Computed values

ZrTiV<sub>4</sub>Mo<sub>6</sub> (space group C2/m) by r2SCAN => mean Ti–neighbor distance (8 nearest neighbors) 2.742 Å, mean Zr–neighbor distance (8 nearest neighbors) 2.753 Å
Hf<sub>4</sub>CoP (space group I422) by PET-OMat-S (machine-learned potential) (remark: without LO-TO splitting) => ω<sub>max</sub>(Γ) 327 cm⁻¹